Calculated properties

With r2SCAN+rVV10, we obtain for Sc-substituted polar orthorhombic HfO2 with Sc on 6.25% of cation sites and 1.56% of the O sites vacant to compensate it ((001)-oriented film at -2% epitaxial strain, biaxial, one Hf30Sc2O63 special quasirandom structure, uniform switching through the t-phase) a mean anion shift relative to the cation sublattice of 0.568 Å and an effective charge of an anion over its travel of -2.02 e.
With r2SCAN on r2SCAN+rVV10 geometries, we obtain for the reaction Si-O + HBr → Si-Br + H-O of one molecule with one Si-O bond in amorphous HfSiO4 (lowest found in a search over such bonds) (remark: barely checked against measurements; a learned potential made the glass; probably about 0.2 eV too low, to judge by coupled cluster on molecules; the search is unsure in glasses with a metal; the molecule may have easier ways to react; the attacked bond doesn't fully break; a higher saddle may lie on the way) a transition state energy E_TS (referenced to the free gas and pristine glass) of 0.67 eV.